Adsorbed atomic Br on the (0001) surface of Ru [P63/mmc] (unreconstructed, with the B step (close-packed, with a triangular microfacet), on the vicinal (01-19) surface with terraces 10.5 Å wide on average, between A and B steps in turn, one Br per 8.1 Å of step, with Br in the terrace's middle, in an hcp hollow, bonded to 3 Ru of the terrace) was studied in PBEsol, where its height relative to the unrelaxed terrace equals 1.97 angstrom and its shortest bromine-ruthenium distance equals 2.54 angstrom.
Within PBEsol, atomic silicon adsorbed on the (111) surface of Cu [Fm3̄m, #225] (hcp-hollow Si, 3-fold coordinated by terrace Cu in the middle of a terrace 12.4 Å across, non-reconstructed (557) slab with close-packed A-type edges (square microfacets), 7.6 Å of step per Si atom) is found to have a height relative to the unrelaxed terrace of 1.66 angstrom and a shortest silicon-copper distance of 2.27 angstrom.